Crystal; Case; Method; Remark; Result
Mn5Si3-type Y5Si3; at the r2SCAN equilibrium geometry; PBEsol + Boltzmann transport with a constant mean free path; not checked against measurements; "three-axis average of the transverse orbital MR at a field-mean free path product of 100 T nm 2.4 %; three-axis average of the transverse orbital MR at a field-mean free path product of 1000 T nm 40 %; longitudinal orbital MR ratio [ρ(B) − ρ(0)]/ρ(0) at Bℓ = 100 T nm, three-axis mean 0.97 %; longitudinal orbital MR ratio [ρ(B) − ρ(0)]/ρ(0) at Bℓ = 1000 T nm, three-axis mean 12 %"
a-Ga-Zn-O (cation ratio Ga:Zn = 1:2); O atom (bonded to 1 Ga and 2 Zn at 1.79 to 2.01 Å), quenched sample no. 2, free of defects; r2SCAN with semicore states; "such values missed their lab check; a learned potential made the glass"; ¹⁷O quadrupolar coupling constant C_Q 4.96 MHz
β-Si3N4(0001) (clean surface); etch step CH3F(g) → CH3 (on 1 N) + F (on 1 Si) (CH3F breaking its C-F bond), supercell cross-section 1.50 nm²; r2SCAN+rVV10; the surface is metastable, as it has a lower form; "theoretical band gap of the thin slab before the reaction step, including surface states 2.87 eV; theoretical electronic gap of the thin slab model at the TS geometry, counting surface states 0.78 eV; theoretical band gap of the thin slab with adsorbed products, including surface states 2.70 eV"
SrTiO3 (perovskite, 8 f.u.) with 1 Sc-for-Ti and 1 Ta-for-Ti substitutions; most stable configuration found, fully relaxed, P1 symmetry, pseudocubic a ≤ b ≤ c; r2SCAN+rVV10; "this method missed its lab check; functionals give different space groups; the cell is polar, so this may be a frozen ferroelectric's response; omits the quantum motion that keeps real SrTiO3 non-polar"; "polar soft-mode frequency ωSM along a 87 cm^-1; frequency of the b-polarised soft phonon 44 cm^-1; soft TO mode frequency for E ∥ c 152 cm^-1; fractional soft-mode contribution to ε_ion along a 0.34; soft-mode dielectric strength normalised to the sum over all polar phonons (E ∥ b) 0.11; soft-mode fraction of the ionic dielectric constant along c 0.18"
a free-standing (001) film of 5 cation layers cut from non-polar orthorhombic (Pbcn) HfO2; indexed on a 4.9 × 5.7 × 5.2 Å cell, bare; r2SCAN+rVV10; not checked against measurements; "effective CN in cation plane 1, numbered from the surface inward and averaged over both faces 4.6; effective CN in cation plane 2, numbered from the surface inward and averaged over both faces 5.9; effective CN in cation plane 3, numbered from the surface inward and averaged over both faces 5.9"
HCl adsorbed on Si(111), with one H on each top Si atom; coverage 0.87 per nm², intact; ωB97M-V//r2SCAN+rVV10; not checked against measurements; energy of adsorption, negative when adsorption is favorable -0.12 eV
splitting of the Si–Si bond of the Si model cluster SiH(SiH3)2-SiH3 by HF acting with HCl under aqueous conditions; adduct-free direct pathway, 1 M etchant as a preformed complex, 3 added explicit waters; DLPNO-CCSD(T)/CBS//B3LYP-D4 plus ωB97M-V/SMD solvation; this method missed its lab check; "activation free energy at 25 °C (largest rise from the reactants or any earlier minimum) 138.3 kJ mol⁻¹; log10 of the pseudo-first-order Eyring rate constant per bond in s⁻¹ at 25 °C and 1 mol/L preassociated etchant -11.4"
the gas-phase reaction [Li(NEt2)]2 → 2 Li(NEt2); -; ωB97M(2)//PBE0-D3(BJ); not checked against measurements; dissociation enthalpy at 298 K 210.9 kJ mol⁻¹